Computed values

bixbyite In2O3 (Ia-3), Hf on In's site next to a vacancy of O, on the In site with 6 O neighbours at a mean 2.19 Å, net spin 0 μB at charge +3 and 1 μB at charge +2 by HISS (remark: the pair isn't bound at some charges; the host also self-traps holes; such barriers missed their lab check, and real ones can be far lower) => classical capture barrier from the configuration-coordinate curves (hole capture at charge +2) 1.01 eV
single Sb adatom at a square-microfacet (A-type) step on the Zn(0001) surface by RPBE (remark: the same calculation in r2SCAN+rVV10 missed its lab check on barriers) => hopping barrier on the upper terrace 0.133 eV, hopping barrier along the step's foot 0.493 eV, barrier for descending the step by a hop, from its upper edge 0.084 eV, Ehrlich-Schwoebel barrier by a hop (descent saddle less terrace saddle) -0.049 eV, barrier for descending the step by exchange, from its upper edge 0.084 eV, Ehrlich-Schwoebel barrier by exchange (descent saddle less terrace saddle) -0.049 eV
uncovered (110) face of molybdenum, C atom (bonded to H and 2 C, and to Mo of the surface; C-C 1.43 to 1.47 Å, C-surface Mo 2.49 Å; one of 3 alike) of intact adsorbed SiPh(OMe)3, θ = 0.65 nm⁻² by r2SCAN ΔSCF on r2SCAN+rVV10 geometries (remark: not checked against measurements) => core-level C 1s binding-energy shift (relative to C bonded to H and 2 C in gaseous SiPh(OMe)3, a mean over 3 such atoms, after adding the adsorbate-free surface's work function) -0.82 eV, initial-state part of the C 1s shift (relative to C bonded to H and 2 C in gaseous SiPh(OMe)3, a mean over 3 such atoms, after adding the adsorbate-free surface's work function) 1.93 eV, final-state (screening) part of the C 1s shift (relative to C bonded to H and 2 C in gaseous SiPh(OMe)3, a mean over 3 such atoms, after adding the adsorbate-free surface's work function) -2.75 eV
initially clean Al(110) surface with O at a coverage of 8.9 × 10¹⁴ cm⁻², recoil ejection of O from the surface, one trajectory with 11.0 eV imparted along the outward normal to the topmost atom, O, held to the surface by 2 O-Al bonds, 0.90 nm² surface cell at 0 K by r2SCAN molecular dynamics => kinetic energy of the O along the normal (at 4.78 fs) 9.56 eV, kinetic energy of the O along the normal (at 10.17 fs) 6.58 eV, kinetic energy of the O along the normal (at 15.67 fs) 4.30 eV, kinetic energy of the O along the normal (at 23.82 fs) 2.80 eV, kinetic energy of the O along the normal (at 33.53 fs) 1.90 eV, kinetic energy of the O along the normal (at 45 fs) 1.21 eV
AlCl3 adsorbed on the ZrAl3(110) surface, D0₂₃ structure, Al-terminated by optB88-vdW//rev-vdW-DF2 (remark: the same calculation in rev-vdW-DF2 missed its lab check) => adsorption energy (negative if bound) -2.20 eV, formation energy (against Al(s), HCl(g) and H2(g)) -5.48 eV
polar orthorhombic (Pca21) Hf0.5Zr0.5O2 with uncompensated vacancies on 3.12% of the O sites, clamped to the polar phase's (111) plane at +2% biaxial strain, in its own lowest orientation, one quasi-random Hf16Zr16O62 cell by r2SCAN+rVV10 (remark: not checked against measurements) => energy relative to the polar Pca21 film 0.0 meV per formula unit
InF3(01-12), ligand transfer F* + SnCl4 → Cl* + SnFCl3, which hands Cl to a top In atom (originally bonded to 6 F), 1.17 nm² cell by RPBE//r2SCAN+rVV10 (remark: r2SCAN+rVV10 missed its lab check on barriers; a higher saddle may lie on the way; a lower path may exist; a more strongly bound state lies off this path; the barrier may be largely the molecule's release from another site; the saddle may be that of another motion) => overall barrier (largest rise from any state to a later one, desorption included) 0.49 eV
zinc-blende Si0.5Ge0.5 (F-43m, no. 216), zinc replacing silicon, ordered compound, not a random alloy, M_tot(q = -1) = 1 μB, M_tot(q = -2) = 0 μB by DD-r2SCAN (remark: from an extrapolated curve; such values missed their lab check) => relaxation energy (charge -1, from the geometry of charge -2) 0.03 eV, Huang Rhys factor (charge -1, from the geometry of charge -2) 2.3
the reaction AlH(CH3)2* → Al(CH3)2* + H* on Al/Co-terminated CoAl(110) precovered with 6.6 CO per nm², 0.91 nm² cell by harmonic transition-state theory on RPBE//rev-vdW-DF2 (remark: only an estimate, as no saddle converged) => log10 of the forward rate constant in s⁻¹ (200 °C) 10.1, log10 of the forward rate constant in s⁻¹ (300 °C) 10.5, log10 of the forward rate constant in s⁻¹ (400 °C) 10.8, log10 of the backward rate constant in s⁻¹ (300 °C, per site at unit coverages) 5.5, log10 of the reaction probability per collision from the gas (300 °C, if the layer doesn't block it) -1.8
α-cristobalite SiO2(101) with a single-silanol density of 4.9 nm⁻², loss peak (mostly the scissor of OH2 bonded to Mg) in the infrared difference spectrum (after less before, reacting groups only, field normal to the surface, 20 cm-1 line width) of the step Mg-O-H* + HfCl4 → Mg-O-HfCl3* + HCl (earlier: MgCp2 binds at O-H and loses Cp as CpH, then H2O replaces the grafted group's Cp with OH, releasing CpH), computational cell 1.6 nm² in area by r2SCAN+rVV10 (remark: not checked against measurements; other bonds also changed, which the equation doesn't show; the product may have lower forms) => infrared intensity lost (per cell, as that of one line of the same height) 14 km/mol
outward transport of oxygen atoms at the Mo3Si (110) facet terminated by silicon, adsorbed oxygen at 10.3 atoms per nm² (7 per cell), only the most loosely bound atom below the surface, moving from its most favorable site between 2.15 and 4.3 Å deep to the most favorable one at most 2.15 Å deep by r2SCAN+rVV10 on rescaled rev-vdW-DF2 geometries (remark: not checked against measurements; not the effective barrier, as the route passes a lower minimum that would trap the atom) => energy of the saddle point relative to the starting site (without zero-point energy) 0.38 eV
bare (010) facet of the β polymorph of Ga2O3, ordered monolayer of the alcohol C18H38O (R-OH → RO* + H*, R = octadecyl, H* on a surface anion), 2-molecule cell, 2.91 molecules/nm² by optB88-vdW on rev-vdW-DF2 geometries (remark: this kind of calculation missed its lab check; such changes were mostly too negative) => change in work function on coating (the step in the vacuum level, with no band bending) -1.41 eV